Computed values

Calculations on a Zn atom (bonded to 4 O; 3.65 Å from the defect) at interstitial H (charge -1; as H on metal; nearest metals Zn at 1.6 Å, Zn at 1.7 Å, Zn at 3.1 Å, Zn at 3.5 Å and Ga at 3.5 Å) in gallium zinc oxide (amorphous, 1 Ga per 5 Zn) with r2SCAN meta-GGA (remark: not checked against measurements; a learned potential made the glass; usually not the lowest form at this charge; includes a lasting rearrangement of the glass; without the cell's charged background, about 0.2 eV higher per unit of positive charge; with the core hole its sign may differ) yield an initial-state Zn 1s binding energy relative to the average for zinc in the defect-free film of -0.19 eV and an initial-state chemical shift of the Zn 1s XPS binding energy from the same atom's defect-free value of 0.02 eV.

Calculations on a Zn atom (bonded to 4 O; 3.74 Å from the defect) at interstitial H (charge -1; as H on metal; nearest metals Zn at 1.7 Å, Ga at 1.7 Å, Zn at 2.7 Å, Zn at 3.0 Å and Zn at 3.1 Å) in gallium zinc oxide (amorphous, 1 Ga per 2 Zn) with r2SCAN meta-GGA (remark: not checked against measurements; a learned potential made the glass; usually not the lowest form at this charge; without the cell's charged background, about 0.2 eV higher per unit of positive charge; with the core hole its sign may differ) yield an initial-state Zn 1s binding energy relative to the average for zinc in the defect-free film of 0.14 eV and an initial-state chemical shift of the Zn 1s XPS binding energy from the same atom's defect-free value of -0.13 eV.

Calculations on a Zn atom (bonded to 4 O; 3.12 Å from the defect) at an O vacancy with two H 4.3 Å away (charge 0; as two H on metals; the missing O was bonded to 4 In; the metals nearest to the vacant site are In at 2.2 Å, In at 2.7 Å, In at 2.7 Å, In at 2.9 Å and Zn at 3.0 Å) in amorphous In-Zn oxide (In:Zn = 1:2) with r2SCAN meta-GGA (remark: not checked against measurements; a learned potential made the glass; includes a lasting rearrangement of the glass; with the core hole its sign may differ) yield an initial-state Zn 1s binding energy relative to the average for zinc in the defect-free film of 0.67 eV and an initial-state chemical shift of the Zn 1s XPS binding energy from the same atom's defect-free value of 0.04 eV.

With r2SCAN meta-GGA, we obtain for a Zn atom (bonded to 4 O; 3.50 Å from the defect) at interstitial H (charge -1; as H on metal; nearest metals Ga at 1.7 Å, Zn at 1.7 Å, Zn at 2.7 Å, Ga at 3.3 Å and Ga at 3.3 Å) in InGaZnO4 with an amorphous structure (remark: not checked against measurements; a learned potential made the glass; usually not the lowest form at this charge; includes a lasting rearrangement of the glass; without the cell's charged background, about 0.2 eV higher per unit of positive charge; with the core hole its sign may differ) an initial-state Zn 1s binding energy relative to the average for zinc in the defect-free film of 0.18 eV and an initial-state chemical shift of the Zn 1s XPS binding energy from the same atom's defect-free value of -0.33 eV.

With r2SCAN meta-GGA, we obtain for a Zn atom (neighbours O at 1.90, 1.91 and 2.00 Å; nearest metal Zn at 3.03 Å; 2.76 Å from the defect) at an O vacancy (charge +2; the missing O was bonded to 3 In and 1 Zn; nearest metals In at 2.3 Å, In at 2.4 Å, In at 2.7 Å, Zn at 2.8 Å and Zn at 3.2 Å) in amorphous In-Zn oxide (In:Zn = 1:5) (remark: not checked against measurements; a learned potential made the glass; without the cell's charged background, about 0.2 eV higher per unit of positive charge; with the core hole its sign may differ) an initial-state Zn 1s binding energy relative to the average for zinc in the defect-free film of 1.07 eV and an initial-state chemical shift of the Zn 1s XPS binding energy from the same atom's defect-free value of 0.56 eV.

With r2SCAN meta-GGA, we obtain for a Zn atom (bonded to 4 O; 3.93 Å from the defect) at interstitial H (charge +1; as a hydroxyl; nearest metals In at 2.4 Å, Zn at 2.4 Å, In at 2.7 Å, Zn at 2.7 Å and In at 2.7 Å) in indium zinc oxide (amorphous, 1 In per 1 Zn) (remark: not checked against measurements; a learned potential made the glass; without the cell's charged background, about 0.2 eV higher per unit of positive charge; with the core hole its sign may differ) an initial-state Zn 1s binding energy relative to the average for zinc in the defect-free film of -0.19 eV and an initial-state chemical shift of the Zn 1s XPS binding energy from the same atom's defect-free value of 0.00 eV.

Calculations on a Zn atom (bonded to 4 O; 3.96 Å from the defect) at an O vacancy holding two H (charge 0; as two H on metals; the missing O was bonded to 2 Ga and 1 Zn; nearest metals Ga at 1.8 Å, Ga at 1.9 Å, Zn at 2.5 Å, Ga at 2.6 Å and Zn at 3.2 Å) in amorphous In-Ga-Zn oxide (In:Ga:Zn = 1:3:6) with r2SCAN meta-GGA (remark: not checked against measurements; a learned potential made the glass; with the core hole its sign may differ) yield an initial-state Zn 1s binding energy relative to the average for zinc in the defect-free film of 0.22 eV and an initial-state chemical shift of the Zn 1s XPS binding energy from the same atom's defect-free value of 0.05 eV.

Calculations on a Zn atom (with a share of the trapped electrons; neighbours O at 1.92, 1.97 and 1.97 Å; nearest metal In at 2.80 Å; 4.25 Å from the defect) at interstitial H (charge -1; as a hydroxyl; nearest metals Zn at 2.5 Å, In at 2.7 Å, Zn at 2.7 Å, Zn at 2.8 Å and In at 3.1 Å) in amorphous In-Ga-Zn oxide (In:Ga:Zn = 2:1:3) with r2SCAN meta-GGA (remark: not checked against measurements; a learned potential made the glass; metals trap two of the electrons, and in HSE06 such forms are almost never as stable as charge +1; includes a lasting rearrangement of the glass; without the cell's charged background, about 0.2 eV higher per unit of positive charge; with the core hole its sign may differ) yield an initial-state Zn 1s binding energy relative to the average for zinc in the defect-free film of 0.74 eV and an initial-state chemical shift of the Zn 1s XPS binding energy from the same atom's defect-free value of 0.48 eV.